[r2SCAN meta-GGA] Al7P4Sb3 in R3: static dielectric constant = 10.8
[DFT (PBEsol)] Bi4O7 in P-1, biaxially strained by +1% in the (001) plane (remark: doubtful): static dielectric constant = 39.3
[DFT (PBEsol)] Sr4SSe3 in Pmmm: static dielectric constant = 11.7
[DFT (PBEsol)] Ca2C3 in Pnnm: static dielectric constant = 11.5
[r2SCAN meta-GGA] SrAl2O4 in Pnma: static dielectric constant = 12.6
[r2SCAN meta-GGA] NaLiZrF6 in P312: static dielectric constant = 6.6
[r2SCAN meta-GGA] Cs2LiScCl6 in P-3m1: static dielectric constant = 7.6
[r2SCAN meta-GGA] Cs2KRbSe2 in P-4m2: static dielectric constant = 6.4